According to r2SCAN, an O atom (bonded to 3 Ga; 2.32 Å from the defect) at an O vacancy holding two H (charge 0; as two H on metals; the missing O was bonded to 2 Ga and 1 Zn; nearest metals Zn at 1.7 Å, Ga at 2.3 Å, Ga at 2.3 Å, Zn at 3.4 Å and Ga at 3.4 Å) in a-Ga-Zn-O (cation ratio Ga:Zn = 1:2) (remark: not checked against measurements; a learned potential made the glass; with the core hole its sign may differ) has an initial-state O 1s binding-energy shift (relative to its element's mean in the defect-free film) of 0.28 eV and an initial-state O 1s binding-energy shift (relative to the same atom without the defect) of 0.12 eV.
According to HSE06-D3(BJ)//r2SCAN+rVV10, the reaction O-Cu(hfac)* + H2 → O-CuH* + Hhfac (co-reactant's ligand exchange; following O-H* + Cu(hfac)2 → O-Cu(hfac)* + Hhfac; the grafted Cu is bonded to one O of the surface) on α-cristobalite SiO2(101) with 4.9 single silanols per nm² (1.63 nm² cell) (remark: r2SCAN+rVV10 missed its lab check on barriers) has an activation barrier (from the adsorbed state) of 1.11 eV, a transition-state energy (relative to the separated reactants) of 0.91 eV, a reverse barrier (from the adsorbed products) of 0.05 eV and an overall barrier (largest rise from any state to a later one, desorption included) of 1.57 eV.
According to r2SCAN+rVV10, the reaction Y-O + H2 → Y-H + H-O of one molecule with one Y-O bond in Y2O3 in the amorphous state (single representative site, r(Y–O) = 2.29 Å, 6 O on the attacked Y, 4 Y on the leaving O, angles to the bond 99°/114°/120°) (remark: this method missed its lab check on reaction energies; a learned potential made the glass; other bonds change too; the search is unsure in glasses with a metal; the molecule splits at another bond first; the attacked bond doesn't fully break) has a free energy of reaction (each gas at 1 bar, 25 °C) of 1.54 eV, a free energy of reaction (each gas at 1 bar, 400 °C) of 2.04 eV and a free energy of reaction (each gas at 1 bar, 900 °C) of 2.72 eV.
According to r2SCAN molecular dynamics, one impact of a neutral 15 eV Ar atom on free-standing SLG (incident along the normal, aimed at a point 0.1 Å from the highest C atom, on a line that passes 0.10 Å from C at the top and 1.36 Å from C at the top, slab at 0 K, depths below the host's highest atom, negative above it) (remark: one trajectory, not a mean) has a kinetic energy of the slab (at 140.4 fs) of 7.55 eV.
At the HSE06 level, Co(Ge) in tetragonal GeO2 (total spin moment of 2 μB in the -1 charge state and 3 μB in the -2 charge state, with a metastable structure in the -1 charge state) (remark: a lower electronic state was found) shows a transition level above valence band (-1/-2) of 2.74 eV and a transition level below conduction band (-1/-2) of 1.03 eV.
At the harmonic transition-state theory on RPBE//rev-vdW-DF2 level, the bond-breaking step N2H4* → NH2NH* + hydrogen adatom on molybdenum (110) with a preadsorbed CH2CHCHCH2 density of 1.8 nm⁻² (surface cell area 1.12 nm²) (remark: the layer has a lower arrangement that the search missed) shows a log10 of the forward rate constant in s⁻¹ (200 °C) of 9.5, a log10 of the forward rate constant in s⁻¹ (300 °C) of 10.2, a log10 of the forward rate constant in s⁻¹ (400 °C) of 10.6 and a log10 of the backward rate constant in s⁻¹ (300 °C, per site at unit coverages) of -0.7.
At the B2GP-PLYP-D3(BJ)//ωB97X-D3(BJ) level, the gas-phase dissociative electron attachment e⁻ + S(NEtMe)2 → S(NEtMe)⁻ + NEtMe (remark: not checked against measurements) shows a thermochemical threshold energy at 0 K of 0.81 eV.
According to r2SCAN-D4/SMD//B3LYP-D4, the aqueous cleavage of the W-O bond of WO2(OH)-OWO2OH (a cluster model of WO3) by HF2⁻ (1 further explicit water, etchant at 1 mol/L, a path on which the metal first binds the new group) (remark: this method missed its lab check; the vibrations don't confirm a saddle; includes the metal's uptake of water; the metal may hold too few waters; with so few waters the separated reactants lie too high, so the etchant seems too reactive; forms with a further bridge, which can be much lower, were left out) has a Gibbs energy of the first transition state relative to the separated reactants (W-F forms and H transfer, 25 °C) of -20.9 kJ/mol.
At the TASK on r2SCAN geometries level, BP (space group F-43m) doped with 6.7×10²⁰ cm⁻³ Sn occupying 1.56% of the B sublattice (neutral dopants arranged periodically, fixed undoped r2SCAN cell, without spin-orbit interaction) (remark: not checked against measurements) shows a shift of the valence band edge on doping (aligned at the host's cores) of 0.014 eV, a spectral weight kept by the valence band edge of 97 %, a share of the valence band edge on Sn of 1.7 %, a shift of the conduction band edge on doping (aligned at the host's cores) of -0.070 eV, a spectral weight kept by the conduction band edge of 97 % and a share of the conduction band edge on Sn of 2.8 %.
According to HSE06, F on O's site next to a vacancy of O in hexagonal La2O3 (space group P-3m1) (charge -1, spin 1, on the O site with 6 La at a mean 2.73 Å and the O site with 4 La at a mean 2.39 Å, about Cs symmetry, nucleus: F with 6 La at 2.67 to 2.95 Å and 3 O at 2.96 to 3.06 Å, part of the defect, 4.91 Å from the atom with the most spin) (remark: in a test radical the isotropic part was over 25% off the all-electron value) has an isotropic ¹⁹F hyperfine coupling a of 37.0 MHz and an axial ¹⁹F hyperfine coupling b (A∥ = a + 2b) of 5.87 MHz.
According to r2SCAN, Pt on Co's site near Co on Si's site in CoSi2 (space group #225) has a relaxation volume (192-site supercell) of 9.6 Å³, a distance from the defect atom to the nearest Si atom of 2.42 Å and a Bader charge of the Pt defect atom of -2.26 e.
At the harmonic transition-state theory on r2SCAN+rVV10//rev-vdW-DF2 level, the reaction NiCl2* + SiH3* → NiCl* + SiH3Cl* on Ni/Si-terminated NiSi(010) (axes b < a < c) (remark: the same calculation in rev-vdW-DF2 missed its lab check on barriers; a pose with a barely broken bond is lower) shows a log10 of the forward rate constant in s⁻¹ (200 °C, per site at unit coverages) of 8.5, a log10 of the forward rate constant in s⁻¹ (300 °C, per site at unit coverages) of 9.0 and a log10 of the forward rate constant in s⁻¹ (400 °C, per site at unit coverages) of 9.5.
According to r2SCAN-D4//rev-vdW-DF2, solid Mn(C11H25NPTe)2 (C11H25NPTe has SMILES CC(C)[N-]P(=[Te])(C(C)(C)C)C(C)(C)C) (molecular crystal, space group P21/c, Z = 4 in the primitive cell) (remark: the same calculation in rev-vdW-DF2 missed its lab check on differences between like compounds; the crystal's bond lengths may be wrong, to judge by measurements) has a static sublimation energy (no vibrations) of 131.9 kJ/mol, a sublimation enthalpy at 298 K (estimated as the static energy minus 2RT) of 126.9 kJ/mol and a D4 dispersion part of the static sublimation energy of 98.0 kJ/mol.
According to r2SCAN on PBEsol geometries, O_i at the ⟨100⟩ edge dislocation in W (space group #229) (b = ⟨100⟩, line direction ⟨011⟩, slip plane (011), defect spacing of 8.9 Å along the line) (remark: this method missed its lab check) has a binding energy to the dislocation (positive if they attract) of 4.30 eV.
According to r2SCAN ΔSCF on r2SCAN+rVV10 geometries, a surface Co atom (bonded to 9 Co, and to N of the adsorbate; 0.2 Å above the adsorbate-free surface's top heavy atom) beside reacted SiMe3(NHSiMe3) (split into C5H16NSi2 (on Co) and CH3 (on Co)) on adsorbate-free Co(0001) (adsorption density 0.68 nm⁻²) (remark: its lab check passed, but had no case like this; its calibration, in a metal, may not carry over; other products may be lower; about the mean of a spin-split line) has a core-level Co 2p3/2 binding energy (from the Fermi level, calibrated to one measured line) of 778.30 eV.
According to binary-encounter-Bethe (BEB) theory on G0W0 levels//ωB97X-D3(BJ), gaseous GeMeI (name: iodo(methyl)germanium) (remark: not checked against measurements) has a total electron-impact ionization cross section at 10 eV of 0.369 Å², a total electron-impact ionization cross section at 12 eV of 1.85 Å², a total electron-impact ionization cross section at 15 eV of 4.05 Å², a total electron-impact ionization cross section at 20 eV of 7.31 Å², a total electron-impact ionization cross section at 30 eV of 11.1 Å² and a total electron-impact ionization cross section at 50 eV of 13.1 Å².
At the r2SCAN+rVV10 level, Sn(NMe2)4 adsorbed on bare rutile TiO2(110) (coverage 0.87 per nm², intact) (remark: at best metastable, as a reacted form is lower in r2SCAN+rVV10) shows a net Bader charge on the adsorbate of 0.24 e and a vacuum level shift on adsorption of -1.37 eV.
According to PBEsol ΔSCF on r2SCAN+rVV10 geometries, a surface Ga atom (bonded to 3 N, and to N of the adsorbate; level with the adsorbate-free surface's top heavy atom; Ga-N 1.91 to 1.96 Å, Ga-adsorbate N 2.03 Å) beside the adsorbed product of the step NH3 → NH2* + H* (NH3 dissociates at a bond to H) on bare GaN (10-10) substrate (adsorption density 1.01 nm⁻²) (remark: its lab check passed, but had no case like this; its calibration, in a metal, may not carry over; the product may have lower forms) has a core-level Ga 2p3/2 binding energy (from the vacuum level of the adsorbate-free surface, calibrated to one measured line) of 1122.24 eV.
According to HSE06, substitutional indium (In_Hf) near the interface in an amorphous HfO2-on-In2O3 stack, both layers amorphous (z = 1.3 Å into a-HfO2 (z = 0 at interface 1), bonding neighbors: 6 O) (remark: one site in one model) has a net spin moment (charge state 0) of 1 μB, a length of the In atom's shortest bond, to O (charge state 0) of 2.053 Å, an intrinsic atomic orbital (IAO) charge of the In atom (charge state 0) of 1.17 e and a largest Hirshfeld spin of one atom, on O (charge state 0) of 0.61 μB.
At the r2SCAN+rVV10 level, a surface F atom (bonded to Al; 0.1 Å below the adsorbate-free surface's top heavy atom; one of 4 alike) beside intact adsorbed Hf(NMe2)4 on AlN(0001), with three F for every four top Al atoms (coverage 1.00 per nm²) (remark: the slab has an unscreened polarization field; partly dissociated, with a bond stretched by over 18%; a bond of the surface opens) shows a bond length F-Al of 1.66 Å.
According to r2SCAN+rVV10//rev-vdW-DF2, the bond-breaking step Al(CH3)3* → Al(CH3)2* + CH3* on η2-CuAl(001) (b < c < a) terminated in Al/Cu (remark: the same calculation in rev-vdW-DF2 missed its lab check) has an activation barrier from the adsorbed reactant of 0.11 eV and an energy of the transition state relative to the gas-phase reactant of -1.40 eV.
According to transition-state theory with Eckart tunneling on PW6B95-D3(BJ)//ωB97X-D3(BJ), the protonolysis reaction AlF3(g) + PH3(g) → Al(PH2)F2(g) + HF(g) (remark: the same calculation in ωB97M-V missed its lab check on rates) has a log10 of the rate constant in cm³ molecule⁻¹ s⁻¹ (100 °C, high-pressure limit) of -25.9, a log10 of the rate constant in cm³ molecule⁻¹ s⁻¹ (200 °C, high-pressure limit) of -23.0, a log10 of the rate constant in cm³ molecule⁻¹ s⁻¹ (300 °C, high-pressure limit) of -21.2 and a log10 of the rate constant in cm³ molecule⁻¹ s⁻¹ (400 °C, high-pressure limit) of -19.9.
At the PBEsol on r2SCAN geometries level, vacancy-assisted vanadium migration in PtAl2 (space group #225) (Al-site substitutional–vacancy pair, vacancy also on the Al site) (remark: not checked against measurements) shows a solute-vacancy binding energy (positive if they attract) of 0.04 eV.
At the HISS level, V(Ga) in GaP (overall spin moment 1 μB when the defect charge is -2, 0 μB when it is -3) (remark: from an extrapolated curve; such barriers missed their lab check, and real ones can be far lower) shows a classical capture barrier from the configuration-coordinate curves (electron capture at charge -2) of 0.46 eV and a classical capture barrier from the configuration-coordinate curves (hole capture at charge -3) of 1.37 eV.